Simulation summary

compound	space group	functional	remark	result
Bi₂Ga₃CuTe₂	P4̄m2, #115	WC	doubtful: it includes the strain energy of another functional's geometry	heat of formation -0.04 eV per atom
Ga₃NSb₂	F222, #22	r2SCAN	-	density of states N(E) averaged over approximately E_F ± 0.4 eV 0.213 states/eV per atom